Computed values

GGA-PBEsol run on C diffusion along the Σ17 (410)[001] symmetric tilt grain boundary in fcc Ag (remark: the same calculation in r2SCAN missed its lab check) finished: ΔE for moving the solute from its most stable bulk Ag site to the segregation site (negative = downhill) = -0.69 eV